1. GaTe, sheet, -1% in-plane biaxial strain: r2SCAN+rVV10 IP 5.6 eV
2. ordered WSe1.5Te0.5, sheet: HSE06 (remark: doubtful) IP 5.1 eV
3. BiSb3Te6, sheet: r2SCAN+rVV10 IP 5.2 eV
4. Sn3ZrS8, sheet, -2.4% in-plane biaxial strain: rSCAN IP 6.9 eV
5. CuCl, sheet: rSCAN IP 5.8 eV
6. ZrSSe, sheet, +3% in-plane biaxial strain: rSCAN (remark: doubtful) IP 6.4 eV
7. ordered W0.5Mo0.5S2, sheet: PBE IP 5.8 eV
8. InS, sheet, using the InSe cell parameters: PBE IP 6.1 eV
9. SnSe, sheet, +1.5% in-plane biaxial strain: PBE IP 4.4 eV
10. BiSbTe3, sheet, -1.5% uniaxial strain in its plane, at right angles to a shortest lattice vector: LDA IP 4.5 eV
11. ordered MoSe0.5S1.5, sheet, uniaxial Δa/a0 = -1.6%, with a the shortest lattice vector: PBEsol IP 5.7 eV
12. Mo3S4Se2, sheet: LDA (remark: doubtful) IP 6.2 eV
13. BeSiCTe, sheet: r²SCAN (remark: doubtful) IP 4.9 eV
14. ordered InTe0.5Se0.5, sheet, +1.5% in-plane biaxial strain: r²SCAN (remark: doubtful) IP 5.7 eV
15. InI, sheet: PBEsol IP 4.7 eV
16. PbSe, sheet, ΔL/L0 = +1% along the in-plane direction orthogonal to a shortest lattice vector, other dimensions clamped: HSE06 IP 4.7 eV
17. GaIn5S6, sheet: r²SCAN (remark: doubtful) IP 6.7 eV
18. Sb2Se3, sheet: LDA IP 5.5 eV
19. Cd2AsI, sheet: PBE (remark: doubtful) IP 4.2 eV
20. Hg6Si2O7, sheet, uniaxial Δa/a0 = +2.4%, with a the shortest lattice vector: PBE IP 5.6 eV
21. CdZnP2S6, sheet, +2% in-plane biaxial strain: HSE06 IP 7.0 eV
22. PbTe, sheet: optB88-vdW IP 4.8 eV
23. SnBi2Se4, sheet: r²SCAN (remark: doubtful) IP 5.8 eV
24. PbBrI, sheet: PBEsol (remark: doubtful) IP 6.7 eV